1. InGa$_2$Al$_3$N$_6$ (P31m, trigonal): LDA calculated largest energy gap near the Fermi level 2.196 eV, calculated HOMO-LUMO energy gap ΔE$_{HL}$ 2.196 eV
2. MgCd$_5$Te$_6$ (P-4m2, tetragonal): DD-r2SCANH calculated largest energy gap near the Fermi level 2.117 eV, calculated HOMO-LUMO energy gap ΔE$_{HL}$ 2.117 eV